{"formula": "RuLaLi₂O₆", "sg": "Fm3̄m", "xc": "DFT (PBEsol)", "cell volume per atom [Å³ per atom]": 15}
{"formula": "TlGdSe₂", "sg": "R3̄m", "xc": "hybrid DFT (HSE06)", "calculated VBM–CBM gap [eV]": 1.7}